r2SCAN+rVV10 run on KAuSnS4 (P-1) finished: density = 3.75 g/cm³, energy relative to competing phases = 94 meV atom⁻¹, E_coh = 3.46 eV per atom
r2SCAN+rVV10 run on CsI₃Mg (P6₃/mmc) finished: density = 4.46 g/cm³, energy relative to competing phases = -17 meV atom⁻¹, E_coh = 2.87 eV per atom
r2SCAN+rVV10 run on α-BaP₂Zn₂ finished: density = 5.25 g/cm³, energy relative to competing phases = -127 meV atom⁻¹, E_coh = 3.39 eV per atom
DFT (PBEsol) run on O₄Ti₃ (I4/mmm) finished: density = 5.06 g/cm³, density of states at the Fermi level = 0.31 per eV per atom
r2SCAN meta-GGA run on Al₂CaP₂ (R3̄m) finished: density = 2.42 g/cm³, energy relative to competing phases = 29 meV atom⁻¹, E_coh = 4.09 eV per atom
r2SCAN meta-GGA run on lautite (CuAsS) (Pnma) finished: density = 4.90 g/cm³, energy relative to competing phases = -12 meV atom⁻¹, E_coh = 3.48 eV per atom [expt.: CuAsS (lautite, Pna21): density 4.9 g/cm³]
r2SCAN+rVV10 run on H₄Li₂Pd (I4/mmm) finished: density = 3.20 g/cm³, energy relative to competing phases = 24 meV atom⁻¹, E_coh = 2.77 eV per atom
r2SCAN meta-GGA run on In₂LiMg (P4/mmm) finished: density = 5.06 g/cm³, energy relative to competing phases = 17 meV atom⁻¹, E_coh = 2.26 eV per atom, density of states at the Fermi level = 0.31 per eV per atom
r2SCAN+D4 run on Nb₂O₁₃Te₄ (P2₁/c) finished: density = 5.12 g/cm³
DFT (PBEsol) run on C₂O₆PbSr (R3m) finished: density = 5.36 g/cm³
r2SCAN+rVV10 run on Cd₃Se₅Sn (P1) finished: density = 5.55 g/cm³, energy relative to competing phases = 35 meV atom⁻¹, E_coh = 2.93 eV per atom
r2SCAN+rVV10 run on BiF₆H (P1̄) finished: density = 5.41 g/cm³, E_coh = 3.17 eV per atom
r2SCAN meta-GGA run on AgPbSr (P6̄m2) finished: density = 7.76 g/cm³, E_coh = 2.99 eV per atom, density of states at the Fermi level = 0.25 per eV per atom
DFT (PBEsol) run on ReTc₃Y₂ (P6₃/mmc) finished: density = 10.14 g/cm³, density of states at the Fermi level = 1.12 per eV per atom
optB86b-vdW run on CsHgSb (P-6m2) finished: density = 6.32 g/cm³, energy relative to competing phases = -37 meV atom⁻¹, density of states at the Fermi level = 0.05 per eV per atom
r2SCAN+rVV10 run on LiNSr (P4₂/mmc) finished: density = 3.37 g/cm³, energy relative to competing phases = -17 meV atom⁻¹, E_coh = 3.43 eV per atom